Simulation summary

## tetragonal MgC2 (space group P4_2/mnm, #136), Cd_{Mg} defect, sublattice concentration 1/16
r2SCAN+SOC results
substitution energy: 2.06 eV

## orthorhombic AlGa5N6 (space group Pmm2, #25), Hg_{Ga} defect (site 1 of 3), sublattice concentration 1/20
DFT (PBEsol) results
substitution energy: 5.01 eV

## tetragonal In2AgZr (space group P4/mmm, #123), Ta_{Zr} defect, sublattice concentration 1/8
SOGGA results
remark: doubtful: it includes the strain energy of another functional's geometry
substitution energy: 1.83 eV

## orthorhombic PbTlBr3 (space group Cmcm, #63), Se_{Br} defect (2-fold site), sublattice concentration 1/18
DFT (r2SCAN) results
substitution energy: 2.27 eV

## EuTaO4 (space group C2/c), Cl substituting for O (3-fold site), 1 in 16
hybrid DFT (HSE06) results
substitution energy: 2.99 eV

## W4MoS6Te4, Cl substituting for S (site 2 of 6) in a sheet, 1 in 18
DFT (PBEsol) results
remark: doubtful
substitution energy: 1.30 eV

## Nb3Cr3C (space group Fd-3m), Sc substituting for Nb, 1 in 12
DFT (r2SCAN) results
substitution energy: 0.62 eV

## AlB2-type ScB2 (space group P6/mmm), K substituting for Sc, 1 in 8
DFT (r2SCAN) results
substitution energy: 7.20 eV